Calculated properties

* A-type cerium sesquioxide: PBEsol (remark: doubtful) D(E) averaged from about 0.2 eV below to about 0.2 eV above E_F 1.646 states/eV per atom
* CrB-type zirconium monosilicide, (010) face, 9.9 Å thick: PBE D(E) averaged from about 0.2 eV below to about 0.2 eV above E_F 0.915 states/eV per atom
* ThCr2Si2-type As2LaPd2, (100) face, 6.4 Å thick: LDA (remark: doubtful) D(E) averaged from about 0.2 eV below to about 0.2 eV above E_F 0.504 states/eV per atom
* BC2Sc2, (110) slab, ca. 9 Å thick: vdW-DF-C09 D(E) averaged from about 0.2 eV below to about 0.2 eV above E_F 0.314 states/eV per atom
* rhombohedral BrHg2P [No. 160], two-dimensional crystal, 1L: LDA D(E) averaged from about 0.2 eV below to about 0.2 eV above E_F 0.130 states/eV per atom
* tetragonal Zr2Ni intermetallic [No. 140], (101) face, 10.0 Å thick: PBE D(E) averaged from about 0.2 eV below to about 0.2 eV above E_F 1.140 states/eV per atom
* TiAl3-type Ga3Nb: PBE D(E) averaged from about 0.2 eV below to about 0.2 eV above E_F 0.162 states/eV per atom
* MgZn intermetallic, (100) slab, ~8 Å thick ({11-20} of the parent hexagonal lattice), outermost Mg replaced by Cd: PBE D(E) averaged from about 0.2 eV below to about 0.2 eV above E_F 0.402 states/eV per atom
* tetragonal cobalt cadmium silicide Co2CdSi [No. 123], (110) face, 3.9 Å thick: PBEsol D(E) averaged from about 0.2 eV below to about 0.2 eV above E_F 1.969 states/eV per atom
* 4H-copper [No. 194]: PBE D(E) averaged from about 0.2 eV below to about 0.2 eV above E_F 0.312 states/eV per atom, average band velocity magnitude at E_F 10.22 10⁵ m/s
* IrNiSi2 [Pmc21], (010) surface, 12.0 Å film: r2SCAN D(E) averaged from about 0.2 eV below to about 0.2 eV above E_F 0.325 states/eV per atom
* PtSn4 [Ccce], (110) surface, 8.4 Å film: r2SCAN D(E) averaged from about 0.2 eV below to about 0.2 eV above E_F 0.455 states/eV per atom